Relaxed structures from a DFT study of interstitial Li at the 30° Shockley partial in Si (Fd-3m)

They can include metastable forms and reference structures, such as a clean host or a free molecule. Learned potentials proposed many of the starting structures, and made any amorphous part.

The defect in the dipole's cell (LiSi576, charge +1), relaxed in r2SCAN:
577
Lattice="20.5541 -18.8822 0.9265 19.5229 18.8822 -0.7957 0 0 15.3992" pbc="T T T"
Si 11.999 9.025 -0.321
Si 27.569 9.827 -0.266
Si 16.501 5.886 -0.153
Si 25.384 6.674 -0.178
Si 25.364 9.022 -0.185
Si 14.238 9.807 -0.204
Si 14.266 12.174 -0.182
Si 16.551 3.531 -0.087
Si 23.226 3.536 -0.076
Si 23.174 5.888 -0.127
Si 18.726 6.667 -0.125
Si 18.709 9.023 -0.139
Si 20.932 9.807 -0.135
Si 20.94 12.164 -0.105
Si 23.159 12.95 -0.131
Si 16.506 12.953 -0.116
Si 23.193 15.306 -0.065
Si 21.019 2.745 -0.05
Si 16.564 15.312 -0.042
Si 18.805 16.108 -0.017
Si 12.379 -0.413 0.139
Si 18.913 -0.395 0.079
Si 14.551 0.387 0.066
Si 21.117 0.392 0.057
Si 25.746 -2.727 0.248
Li 28.085 -4.278 0.313
Si 12.422 -2.779 0.264
Si 28.092 -6.737 0.402
Si 10.289 -6.035 0.434
Si 10.284 -3.727 0.435
Si 30.404 -3.413 0.446
Si 30.349 -5.849 0.501
Si 8.048 -6.724 0.555
Si 5.877 -2.773 0.671
Si 32.66 -2.696 0.834
Si 5.951 -0.392 0.849
Si 3.787 0.409 0.942
Si 39.554 -0.406 1.067
Si 37.366 0.402 1.12
Si 4.064 2.764 1.163
Si 6.333 3.528 1.244
Si 32.833 -0.354 1.282
Si 6.377 5.892 1.32
Si 33.122 3.613 1.432
Si 33.138 5.952 1.478
Si 8.628 6.637 1.519
Si 30.912 2.881 1.649
Si 28.704 6.721 1.607
Si 28.69 9.059 1.63
Si 10.883 9.835 1.577
Si 9.185 -0.626 1.717
Si 10.95 2.691 1.68
Si 13.138 5.876 1.679
Si 26.508 5.902 1.735
Si 15.361 9.027 1.736
Si 24.255 9.8 1.749
Si 24.352 2.754 1.848
Si 13.174 3.513 1.76
Si 26.551 3.55 1.785
Si 19.844 5.882 1.809
Si 15.368 6.665 1.757
Si 22.06 6.666 1.799
Si 22.039 9.018 1.787
Si 17.592 9.808 1.783
Si 24.254 12.149 1.775
Si 17.61 12.168 1.813
Si 19.839 12.954 1.829
Si 28.833 -0.361 1.937
Si 24.476 0.4 1.935
Si 17.68 2.744 1.861
Si 19.897 3.528 1.865
Si 19.888 15.311 1.902
Si 22.113 16.108 1.884
Si 15.597 -0.4 2.04
Si 22.272 -0.393 1.972
Si 11.246 0.365 2.036
Si 17.801 0.392 2.001
Si 17.969 -16.112 2.095
Si 20.194 -15.317 2.078
Si 20.242 -12.959 2.149
Si 20.177 -3.532 2.109
Si 15.725 -2.753 2.126
Si 22.394 -2.744 2.115
Si 15.826 -12.154 2.203
Si 22.472 -12.176 2.167
Si 15.824 -9.805 2.227
Si 22.486 -9.815 2.194
Si 18.04 -9.023 2.19
Si 24.72 -9.039 2.245
Si 18.017 -6.67 2.176
Si 24.704 -6.675 2.217
Si 13.571 -5.905 2.241
Si 20.234 -5.886 2.167
Si 13.527 -3.552 2.191
Si 11.39 -9.063 2.347
Si 26.938 -5.892 2.307
Si 26.865 -3.49 2.288
Si 9.169 -2.885 2.327
Si 29.138 -2.685 2.31
Si 30.897 0.621 2.263
Si 29.21 -9.864 2.414
Si 11.376 -6.725 2.37
Si 31.46 -6.663 2.473
Si 6.942 -5.956 2.5
Si 6.96 -3.618 2.546
Si 33.709 -5.907 2.66
Si 7.256 0.364 2.698
Si 33.762 -3.544 2.751
Si 36.026 -2.769 2.819
Si 2.717 -0.406 2.86
Si 0.527 0.401 2.913
Si 36.297 -0.414 3.04
Si 34.135 0.391 3.135
Si 7.478 2.704 3.152
Si 34.206 2.772 3.309
Si 32.032 6.72 3.423
Si 9.748 3.428 3.537
Si 29.798 3.723 3.541
Si 9.755 5.819 3.478
Si 29.791 6.031 3.542
Si 11.998 9.026 3.533
Si 11.99 6.645 3.576
Si 14.236 9.811 3.649
Si 27.584 9.811 3.584
Si 14.318 2.734 3.727
Si 27.658 2.778 3.711
Si 16.495 5.882 3.698
Si 23.184 5.886 3.72
Si 18.721 6.665 3.726
Si 25.395 6.677 3.669
Si 18.708 9.022 3.71
Si 25.37 9.026 3.663
Si 20.932 9.808 3.714
Si 14.258 12.18 3.676
Si 20.946 12.165 3.743
Si 16.5 12.954 3.74
Si 23.168 12.951 3.716
Si 27.702 0.411 3.839
Si 21.028 2.746 3.798
Si 16.543 3.524 3.765
Si 23.235 3.533 3.773
Si 16.554 15.314 3.821
Si 23.215 15.309 3.78
Si 18.792 16.108 3.841
Si 18.956 -0.393 3.916
Si 25.524 -0.372 3.913
Si 14.438 0.384 3.947
Si 21.16 0.394 3.896
Si 21.278 -16.113 3.997
Si 16.89 -15.309 4.045
Si 23.52 -15.321 4.022
Si 16.849 -3.538 4.049
Si 19.056 -2.746 4.024
Si 12.225 -0.431 4.046
Si 16.921 -12.953 4.11
Si 23.576 -12.961 4.095
Si 19.141 -12.168 4.084
Si 19.147 -9.812 4.112
Si 21.371 -9.03 4.117
Si 21.351 -6.673 4.1
Si 16.905 -5.889 4.102
Si 23.578 -5.894 4.132
Si 23.51 -3.539 4.067
Si 12.415 -2.776 4.122
Si 25.818 -12.188 4.161
Si 12.511 -9.831 4.243
Si 25.844 -9.82 4.183
Si 14.716 -9.026 4.162
Si 14.694 -6.678 4.153
Si 25.715 -2.714 4.159
Si 28.084 -9.043 4.3
Si 28.102 -6.662 4.255
Si 10.245 -5.915 4.292
Si 10.224 -3.554 4.299
Si 30.355 -3.455 4.294
Si 8.046 -6.725 4.407
Si 30.337 -5.841 4.353
Si 5.918 -2.792 4.513
Si 6.131 -0.43 4.636
Si 32.637 -2.727 4.661
Si 3.924 0.392 4.745
Si 30.941 0.618 4.718
Si 32.992 -0.397 5.029
Si 39.495 -0.405 4.958
Si 37.304 0.4 5.024
Si 4.084 2.756 5.003
Si 6.347 3.518 5.077
Si 6.386 5.887 5.16
Si 33.139 3.618 5.254
Si 33.144 5.955 5.323
Si 30.938 2.871 5.372
Si 8.632 6.643 5.362
Si 10.879 9.839 5.428
Si 10.922 2.676 5.545
Si 13.128 5.865 5.532
Si 28.7 6.725 5.505
Si 28.69 9.061 5.504
Si 13.158 3.497 5.615
Si 26.545 3.552 5.636
Si 26.503 5.904 5.592
Si 15.362 6.657 5.607
Si 22.062 6.666 5.644
Si 15.359 9.021 5.584
Si 22.039 9.018 5.635
Si 17.592 9.804 5.632
Si 24.254 9.798 5.599
Si 24.25 12.146 5.63
Si 28.993 -0.35 5.69
Si 17.685 2.745 5.706
Si 24.346 2.756 5.709
Si 19.9 3.529 5.711
Si 19.846 5.883 5.655
Si 17.613 12.163 5.659
Si 19.842 12.952 5.676
Si 19.896 15.31 5.745
Si 22.124 16.108 5.725
Si 15.632 -0.401 5.844
Si 17.827 0.393 5.821
Si 24.44 0.405 5.836
Si 20.186 -15.316 5.936
Si 22.247 -0.395 5.853
Si 17.959 -16.113 5.955
Si 20.238 -12.958 6.003
Si 15.83 -12.151 6.048
Si 22.467 -12.171 6.02
Si 22.487 -9.812 6.046
Si 18.041 -9.022 6.041
Si 18.015 -6.67 6.03
Si 20.232 -5.887 6.019
Si 13.534 -3.556 6.039
Si 20.171 -3.534 5.963
Si 15.73 -2.754 5.967
Si 22.384 -2.747 5.973
Si 11.089 0.345 5.987
Si 15.825 -9.803 6.078
Si 24.721 -9.032 6.094
Si 24.717 -6.669 6.07
Si 13.577 -5.908 6.083
Si 26.951 -5.879 6.146
Si 26.927 -3.51 6.076
Si 29.16 -2.681 6.134
Si 11.39 -9.066 6.172
Si 11.38 -6.73 6.171
Si 29.206 -9.855 6.251
Si 31.453 -6.66 6.318
Si 9.143 -2.875 6.305
Si 6.936 -5.959 6.354
Si 6.942 -3.622 6.425
Si 33.697 -5.898 6.519
Si 33.737 -3.529 6.604
Si 35.999 -2.762 6.677
Si 2.779 -0.405 6.657
Si 0.587 0.4 6.722
Si 7.09 0.393 6.651
Si 36.157 -0.398 6.935
Si 9.14 -0.623 6.961
Si 33.951 0.426 7.043
Si 7.448 2.723 7.021
Si 34.164 2.788 7.165
Si 9.747 5.827 7.33
Si 32.034 6.72 7.271
Si 9.732 3.439 7.392
Si 29.855 3.55 7.377
Si 29.835 5.911 7.385
Si 11.986 6.646 7.427
Si 11.997 9.025 7.379
Si 27.569 9.827 7.434
Si 16.501 5.886 7.547
Si 25.384 6.674 7.521
Si 25.364 9.022 7.514
Si 14.236 9.808 7.496
Si 14.263 12.175 7.517
Si 27.853 0.428 7.628
Si 14.332 2.734 7.573
Si 21.019 2.745 7.65
Si 27.664 2.773 7.553
Si 16.551 3.53 7.612
Si 23.225 3.538 7.624
Si 23.173 5.889 7.572
Si 18.726 6.667 7.575
Si 18.709 9.023 7.561
Si 20.932 9.807 7.565
Si 20.94 12.163 7.595
Si 23.159 12.949 7.568
Si 16.504 12.953 7.584
Si 23.193 15.306 7.635
Si 25.64 -0.385 7.727
Si 16.562 15.313 7.658
Si 18.804 16.108 7.683
Si 21.292 -16.114 7.84
Si 12.379 -0.413 7.839
Si 18.913 -0.395 7.778
Si 14.551 0.387 7.766
Si 21.116 0.392 7.757
Si 16.866 -15.314 7.899
Si 23.532 -15.322 7.862
Si 23.583 -12.963 7.938
Si 19.134 -12.171 7.935
Si 21.355 -6.671 7.949
Si 16.838 -3.536 7.902
Si 23.531 -3.532 7.91
Si 19.045 -2.747 7.876
Si 16.912 -12.956 7.962
Si 25.825 -12.193 8.004
Si 19.147 -9.813 7.962
Si 25.847 -9.824 8.028
Si 14.71 -9.031 8.013
Si 21.371 -9.029 7.966
Si 14.684 -6.681 8.006
Si 16.894 -5.889 7.954
Si 23.581 -5.889 7.976
Si 12.422 -2.78 7.964
Si 25.755 -2.735 7.951
Si 12.496 -9.816 8.093
Si 28.086 -9.043 8.145
Si 28.095 -6.662 8.098
Si 10.289 -6.035 8.134
Si 10.284 -3.727 8.135
Si 30.337 -3.443 8.139
Si 30.328 -5.835 8.2
Si 8.049 -6.725 8.254
Si 5.877 -2.773 8.371
Si 32.605 -2.712 8.527
Si 5.951 -0.392 8.549
Si 3.787 0.41 8.641
Si 39.554 -0.406 8.767
Si 37.364 0.401 8.82
Si 4.065 2.765 8.863
Si 6.333 3.529 8.943
Si 32.826 -0.371 8.98
Si 6.378 5.894 9.017
Si 33.121 3.613 9.132
Si 33.138 5.952 9.178
Si 8.628 6.645 9.216
Si 30.912 2.881 9.348
Si 28.704 6.722 9.306
Si 28.69 9.059 9.33
Si 10.88 9.837 9.275
Si 9.185 -0.626 9.416
Si 10.95 2.69 9.379
Si 13.138 5.876 9.378
Si 26.508 5.903 9.434
Si 15.361 9.027 9.434
Si 24.255 9.801 9.449
Si 24.351 2.757 9.547
Si 13.174 3.513 9.46
Si 26.55 3.551 9.482
Si 19.844 5.882 9.508
Si 15.368 6.665 9.456
Si 22.06 6.667 9.499
Si 22.039 9.019 9.487
Si 17.592 9.808 9.482
Si 24.254 12.149 9.475
Si 17.609 12.168 9.511
Si 19.838 12.954 9.529
Si 28.836 -0.369 9.636
Si 24.475 0.404 9.628
Si 17.68 2.744 9.56
Si 19.896 3.529 9.564
Si 19.888 15.311 9.6
Si 22.113 16.108 9.583
Si 15.597 -0.4 9.739
Si 22.272 -0.393 9.672
Si 11.246 0.364 9.736
Si 17.801 0.392 9.701
Si 17.968 -16.113 9.795
Si 20.193 -15.317 9.778
Si 20.242 -12.96 9.849
Si 20.174 -3.532 9.808
Si 15.725 -2.753 9.825
Si 22.389 -2.745 9.808
Si 15.826 -12.154 9.902
Si 22.471 -12.176 9.865
Si 15.824 -9.805 9.927
Si 22.487 -9.816 9.893
Si 18.04 -9.023 9.889
Si 24.719 -9.038 9.939
Si 18.017 -6.67 9.876
Si 24.71 -6.676 9.916
Si 13.572 -5.905 9.94
Si 20.234 -5.886 9.865
Si 13.527 -3.553 9.89
Si 26.912 -3.525 9.904
Si 11.39 -9.063 10.046
Si 26.941 -5.888 9.991
Si 9.169 -2.885 10.027
Si 29.132 -2.695 9.991
Si 30.897 0.621 9.956
Si 29.205 -9.854 10.097
Si 11.376 -6.725 10.07
Si 31.458 -6.662 10.155
Si 6.943 -5.956 10.199
Si 6.961 -3.618 10.246
Si 33.705 -5.904 10.359
Si 33.751 -3.54 10.433
Si 7.256 0.364 10.397
Si 36.018 -2.77 10.516
Si 2.717 -0.406 10.559
Si 0.527 0.401 10.612
Si 36.294 -0.415 10.738
Si 34.131 0.388 10.828
Si 7.478 2.705 10.851
Si 34.204 2.769 11.007
Si 32.032 6.721 11.122
Si 9.748 3.429 11.235
Si 29.797 3.724 11.24
Si 9.756 5.819 11.173
Si 29.791 6.032 11.242
Si 11.998 9.026 11.228
Si 11.99 6.644 11.276
Si 14.235 9.811 11.348
Si 27.584 9.812 11.283
Si 14.318 2.734 11.427
Si 27.657 2.781 11.409
Si 16.495 5.882 11.398
Si 23.184 5.888 11.42
Si 18.721 6.665 11.425
Si 25.395 6.678 11.368
Si 18.708 9.022 11.409
Si 25.37 9.027 11.363
Si 20.932 9.808 11.414
Si 14.258 12.181 11.371
Si 20.946 12.166 11.442
Si 16.499 12.955 11.44
Si 23.168 12.952 11.416
Si 27.699 0.415 11.528
Si 21.027 2.747 11.497
Si 16.543 3.525 11.465
Si 23.235 3.535 11.471
Si 16.553 15.314 11.515
Si 23.215 15.309 11.479
Si 18.791 16.108 11.539
Si 18.956 -0.393 11.616
Si 25.523 -0.372 11.604
Si 14.438 0.384 11.647
Si 21.159 0.395 11.594
Si 21.278 -16.113 11.696
Si 16.888 -15.31 11.744
Si 23.52 -15.32 11.721
Si 16.848 -3.537 11.75
Si 19.056 -2.745 11.723
Si 12.226 -0.431 11.746
Si 16.921 -12.954 11.809
Si 23.576 -12.961 11.794
Si 19.14 -12.169 11.783
Si 19.146 -9.812 11.811
Si 21.37 -9.03 11.814
Si 21.349 -6.673 11.799
Si 16.904 -5.889 11.802
Si 23.575 -5.894 11.822
Si 23.509 -3.539 11.758
Si 12.415 -2.776 11.821
Si 25.717 -2.721 11.754
Si 25.819 -12.188 11.859
Si 12.511 -9.83 11.942
Si 25.844 -9.819 11.877
Si 14.716 -9.026 11.862
Si 14.694 -6.677 11.853
Si 28.103 -6.662 11.936
Si 28.085 -9.043 11.992
Si 10.245 -5.914 11.991
Si 30.338 -5.841 12.041
Si 10.224 -3.554 11.999
Si 30.358 -3.455 11.971
Si 8.046 -6.724 12.106
Si 5.918 -2.792 12.213
Si 6.131 -0.43 12.336
Si 32.638 -2.728 12.354
Si 3.924 0.392 12.444
Si 30.943 0.62 12.411
Si 32.991 -0.398 12.726
Si 39.495 -0.405 12.657
Si 37.304 0.4 12.721
Si 4.084 2.756 12.702
Si 6.347 3.518 12.777
Si 6.386 5.887 12.857
Si 33.139 3.619 12.952
Si 33.144 5.955 13.022
Si 30.937 2.872 13.07
Si 8.634 6.637 13.059
Si 10.881 9.837 13.126
Si 10.922 2.677 13.244
Si 13.129 5.865 13.232
Si 28.7 6.726 13.205
Si 28.69 9.062 13.204
Si 13.158 3.497 13.315
Si 26.544 3.554 13.334
Si 26.503 5.906 13.292
Si 15.362 6.658 13.307
Si 22.062 6.666 13.344
Si 15.359 9.021 13.282
Si 22.039 9.018 13.335
Si 17.592 9.804 13.331
Si 24.254 9.799 13.299
Si 24.25 12.147 13.329
Si 28.987 -0.332 13.385
Si 17.685 2.746 13.406
Si 24.346 2.756 13.406
Si 19.9 3.53 13.411
Si 19.846 5.883 13.355
Si 17.614 12.163 13.358
Si 19.843 12.952 13.375
Si 19.896 15.31 13.443
Si 22.123 16.108 13.424
Si 15.632 -0.401 13.544
Si 17.827 0.394 13.521
Si 24.44 0.403 13.528
Si 20.187 -15.316 13.635
Si 22.245 -0.393 13.551
Si 17.959 -16.112 13.654
Si 20.238 -12.958 13.702
Si 15.83 -12.151 13.748
Si 22.468 -12.171 13.718
Si 22.486 -9.811 13.744
Si 18.04 -9.021 13.741
Si 18.014 -6.669 13.73
Si 20.231 -5.886 13.718
Si 13.534 -3.556 13.739
Si 20.173 -3.533 13.662
Si 26.884 -3.481 13.7
Si 15.731 -2.754 13.667
Si 22.388 -2.744 13.666
Si 11.089 0.345 13.686
Si 15.825 -9.803 13.777
Si 24.722 -9.033 13.788
Si 24.706 -6.668 13.768
Si 13.577 -5.907 13.783
Si 26.944 -5.889 13.823
Si 29.169 -2.664 13.805
Si 29.211 -9.863 13.935
Si 11.39 -9.066 13.872
Si 11.38 -6.729 13.87
Si 31.456 -6.662 14.003
Si 9.143 -2.874 14.005
Si 6.936 -5.959 14.054
Si 6.942 -3.622 14.125
Si 33.7 -5.9 14.218
Si 33.745 -3.531 14.291
Si 36.005 -2.761 14.375
Si 2.779 -0.405 14.356
Si 0.587 0.4 14.421
Si 7.09 0.393 14.351
Si 36.159 -0.396 14.633
Si 9.141 -0.622 14.66
Si 33.954 0.429 14.738
Si 7.448 2.723 14.721
Si 34.164 2.791 14.863
Si 9.748 5.827 15.03
Si 32.035 6.72 14.97
Si 9.733 3.438 15.092
Si 29.857 3.55 15.077
Si 29.835 5.911 15.085
Si 11.986 6.645 15.127
Si 27.852 0.433 15.327
Si 14.332 2.734 15.273
Si 27.664 2.778 15.253
Si 25.64 -0.375 15.425
Si 21.291 -16.114 15.539
Si 16.868 -15.313 15.598
Si 23.531 -15.324 15.561
Si 23.579 -12.965 15.637
Si 19.135 -12.17 15.635
Si 21.352 -6.671 15.648
Si 16.84 -3.536 15.602
Si 23.524 -3.533 15.609
Si 19.048 -2.747 15.575
Si 16.912 -12.955 15.661
Si 25.823 -12.201 15.704
Si 19.147 -9.813 15.661
Si 25.832 -9.832 15.728
Si 14.71 -9.03 15.713
Si 21.371 -9.028 15.666
Si 14.683 -6.681 15.706
Si 16.894 -5.889 15.654
Si 23.579 -5.889 15.677
Si 12.496 -9.816 15.793
Si 28.086 -9.103 15.847
